{"compound": "LiHf2N3", "space_group": "No. 164", "method": "DFT-r2SCAN", "mean atomic volume [Å^3/atom]": 11.6}
{"compound": "AlTaO4", "space_group": "No. 109", "method": "DFT-r2SCAN", "net spin moment [Bohr magnetons per atom]": 0.00}
{"compound": "Sr4Ca9Cd4O17", "space_group": "No. 123", "method": "DFT-r2SCAN", "elastic shear modulus [GPa]": 57, "Young's modulus (Y) [GPa]": 142}
{"compound": "Hg5Cd12GeSe6S12", "space_group": "No. 1", "method": "DD-r2SCANH with spin-orbit coupling", "calculated bandgap [eV]": 1.91}
{"compound": "Pd3Pb3Bi4", "space_group": "Cmcm", "method": "r2SCAN+rVV10", "heat of formation [eV/atom]": -0.18}
{"compound": "Al2VO5", "space_group": "No. 63", "method": "DFT-r2SCAN", "net spin moment [Bohr magnetons per atom]": 0.00}
{"compound": "WIr6", "space_group": "No. 176", "method": "DFT-r2SCAN", "net spin moment [Bohr magnetons per atom]": 0.00}
{"compound": "LuBi2ScO8", "space_group": "No. 15", "method": "DFT-r2SCAN", "heat of formation [eV/atom]": -2.16}
{"compound": "HfSiTe", "space_group": "P4/nmm", "method": "DFT-r2SCAN", "elastic shear modulus [GPa]": 33, "Young's modulus (Y) [GPa]": 79}
{"compound": "RbLaF4", "space_group": "No. 166", "method": "r2SCAN+U", "elastic shear modulus [GPa]": 23, "Young's modulus (Y) [GPa]": 59}
{"compound": "HgZnGe2P4", "space_group": "I-4", "method": "r2SCAN+rVV10", "heat of formation [eV/atom]": -0.13}
{"compound": "RaSi5PN9", "space_group": "No. 8", "method": "DFT-r2SCAN", "mass per unit volume [g/cc]": 4.58, "energy above the lowest-energy combination of other phases [meV/atom]": 22, "E_coh [eV/atom]": 5.68}